compound, space group, case, theory, remark, substitution energy [eV]
Hf2 Mo1 Pt1 Si2, "Pmc2₁, No. 26", "tin dopant on a silicon site (SnSi) (site 1 of 2), sublattice concentration 1/8", mBEEF, doubtful: it includes the strain energy of another functional's geometry, 1.17
langasite-type Ca₃Al₃Si₂NbO₁₄, -, "mercury dopant on an aluminum site (HgAl), sublattice concentration 1/6", PET-OMat-S (machine-learned potential), -, 8.26
Ag1 Ga2 Se4, "P-42m, No. 111", "lithium dopant on a silver site (LiAg), sublattice concentration 1/4", r²SCAN+rVV10, -, -1.83
9R-barium ruthenate, -, "cadmium dopant on a ruthenium site (CdRu) (site 2 of 2), sublattice concentration 1/6", hybrid DFT (HSE06), doubtful: it includes the strain energy of another functional's geometry, 1.50
Cs2PtCl4, P4/mmm, "Ga substituting for Pt, 1 in 4", DFT (r2SCAN), -, -0.25
MgLaSc2Pd4, R-3m, "Ti substituting for Sc, 1 in 8", DFT-PBEsol, -, 0.87
HfCoSi, Pnma, "Mo substituting for Co, 1 in 8", PET-OMat-S (machine-learned potential), -, 1.41
rhombohedral arsenic telluride, -, "silicon dopant on a tellurium site (SiTe) (3-fold site), sublattice concentration 1/21", DFT (r2SCAN), doubtful: it includes the strain energy of another functional's geometry, 1.20
In5 La1 Y4, "P4/mmm, No. 123", "hafnium dopant on an yttrium site (HfY) (site 1 of 2), sublattice concentration 1/16", DFT-PBEsol, -, 1.21
SnSi2Ge3, P-4m2, "Sb substituting for Ge (site 2 of 4), 1 in 12", DFT (LDA), -, 0.88
Al4NP3, Amm2, "Pb substituting for Al (next to 4 P), 1 in 24", BLYP, doubtful: it includes the strain energy of another functional's geometry, 3.54
B2 Ta3, "P4/mbm, No. 127", "cadmium dopant on a tantalum site (CdTa) (6-fold site), sublattice concentration 1/24", DFT-PBEsol, -, 4.75
As1 La4 S2 Sn1, "P2/m, No. 10", "phosphorus dopant on an arsenic site (PAs), sublattice concentration 1/4", DFT-PBEsol, -, -0.05
As1 Ca1 Se3, "P1, No. 1", "silicon dopant on an arsenic site (SiAs) (site 1 of 2), sublattice concentration 1/6", DFT (LDA), doubtful: it includes the strain energy of another functional's geometry, 0.43
Co3 Si7, "Im-3m, No. 229", "germanium dopant on a silicon site (GeSi) (4-fold site), sublattice concentration 1/28", hybrid DFT (HSE06), -, 0.41
C1 Ru3 Zr1, "Pm-3m, No. 221", "molybdenum dopant on a zirconium site (MoZr), sublattice concentration 1/8", DFT (LDA), doubtful: it includes the strain energy of another functional's geometry, 2.79
In1 Rh3, "I4/mmm, No. 139", "zinc dopant on an indium site (ZnIn), sublattice concentration 1/8", PET-OMAD-S (machine-learned potential), -, 0.07
Ga1 Rh7, "Fm-3m, No. 225", "aluminum dopant on a gallium site (AlGa), sublattice concentration 1/4", PET-OMAD-S (machine-learned potential), -, -0.77
pyrite-type GeN₂, -, "boron dopant on a nitrogen site (BN), sublattice concentration 1/16", SevenNet-l3i5 (machine-learned potential), -, 0.39
ScInN2, Pmma, "As substituting for N (next to 5 In and 1 Sc), 1 in 16", DFT (r2SCAN), -, 3.27
B6 Co23, "Fm-3m, No. 225", "silicon dopant on a cobalt site (SiCo) (next to 3 B), sublattice concentration 1/23", DFT-PBEsol, -, -0.38
Fe1 Ir7, "I4/mmm, No. 139", "manganese dopant on an iron site (MnFe), sublattice concentration 1/4", DFT-PBEsol, -, -0.41
Ge1 Hf2, "I4/mcm, No. 140", "iridium dopant on a hafnium site (IrHf), sublattice concentration 1/16", DFT (LDA), doubtful: it includes the strain energy of another functional's geometry, 1.13
Al1 O4 W1, "C2/m, No. 12", "molybdenum dopant on an aluminum site (MoAl), sublattice concentration 1/8", optB86b-vdW, doubtful: it includes the strain energy of another functional's geometry, 4.80
Al1 Ga2 In4 P7, "R3m, No. 160", "magnesium dopant on an indium site (MgIn) (site 3 of 4), sublattice concentration 1/12", r²SCAN+rVV10, -, 0.25
K1 Nb2 O6 Sr1, "Cmmm, No. 65", "nitrogen dopant on an oxygen site (NO) (site 1 of 2), sublattice concentration 1/18", AM05, doubtful: it includes the strain energy of another functional's geometry, 3.03
TaSi₂ (tantalum disilicide), "P3₂12, No. 153", "tin dopant on a tantalum site (SnTa), sublattice concentration 1/9", DFT-PBEsol, -, 5.06
AlB₂ (aluminum diboride), "P6/mmm, No. 191", "manganese dopant on an aluminum site (MnAl), sublattice concentration 1/24", DFT-PBEsol, doubtful, -0.64
Ga3 Mo1, "P4₂/mnm, No. 136", "aluminum dopant on a gallium site (AlGa) (3-fold site), sublattice concentration 1/24", hybrid DFT (HSE06), -, 0.03
Zn4S2SeTe, P3m1, "I substituting for Te (site 1 of 2), 1 in 8", PET-MAD-S 1.6 (machine-learned potential), -, 0.23
Cu1 Ga3 La2 Zn4, "C222, No. 21", "lithium dopant on a zinc site (LiZn) (site 3 of 3), sublattice concentration 1/12", r²SCAN+D3(BJ)-ATM, -, 0.56
Cs2 Li1 O4 P1, "Cmc2₁, No. 36", "platinum dopant on a lithium site (PtLi), sublattice concentration 1/4", PET-OMat-S+D3(BJ) (machine-learned potential), -, 6.12